formula & space group & functional & remark & result \\
\hline
NdGeSi (001) surface & Imma & r2SCAN & - & surface energy 0.66 J/m2 \\
Sm2Tc3Si4 & P-1 & r2SCAN & 4f moments left out & net magnetic moment 0.00 μB/atom \\